[r²SCAN+rVV10] perovskite-type SrTiO3/CaTiO3 superlattice with (110) interfaces, 1 and 3 cation planes in turn, stress-free, space group Pcc2 (remark: not checked against measurements): O contribution to the valence band maximum = 0.95, proportion of the conduction band edge derived from titanium states = 0.94
[r²SCAN+rVV10] 1 Hf_Mg + 1 V_Mg in 16-formula-unit rock-salt MgO, energetically most favorable arrangement found, stress-free cell (I4/mmm) (remark: not checked against measurements): O contribution to the valence band maximum = 0.97, proportion of the conduction band edge derived from oxygen states = 0.44, proportion of the conduction band edge derived from magnesium states = 0.41, proportion of the conduction band edge derived from hafnium states = 0.15
[r²SCAN+rVV10] W-substituted BaTiO3 perovskite (1 W replacing Ti, 1 Ba vacancy, 8-f.u. cell), energetically most favorable arrangement found, stress-free cell (R3m) (remark: not checked against measurements): O contribution to the valence band maximum = 0.99, proportion of the conduction band edge derived from titanium states = 0.56, proportion of the conduction band edge derived from tungsten states = 0.29, proportion of the conduction band edge derived from oxygen states = 0.14
[r²SCAN+rVV10] oxygen-deficient In-doped rutile TiO2 (2 Ti-site In and 1 O vacancy in 24 f.u.), most stable arrangement identified, P1 cell fully relaxed at 0 GPa (remark: not checked against measurements; the rutile cell can't hold a distortion that may lower it): O contribution to the valence band maximum = 0.98, proportion of the conduction band edge derived from titanium states = 0.92, proportion of the conduction band edge derived from oxygen states = 0.06